First-principles data

one-shot HSE06 on r²SCAN+rVV10 orbitals and geometries run on unsupported 2-cation-layer HfO2 (211) slab cleaved from the antipolar Pbca phase, indexed on a 10.0 × 5.2 × 5.0 Å cell, bare (remark: this method missed its lab check; the k-mesh can miss a band edge) finished: ionization energy (IE) from the bulk VBM to the mean vacuum level of the two faces = 8.23 eV
one-shot HSE06 on r²SCAN+rVV10 orbitals and geometries run on unsupported 6-cation-layer ZrO2 (010) slab cleaved from the antipolar Pbca phase, indexed on a 10.1 × 5.3 × 5.1 Å cell, with 5 H2O taken up on each face per 51 Å² cell (remark: this method missed its lab check; some molecules are loosely bound and turn easily; sensitive to the arrangement of H; the k-mesh can miss a band edge) finished: ionization energy (IE) from the bulk VBM to the mean vacuum level of the two faces = 7.38 eV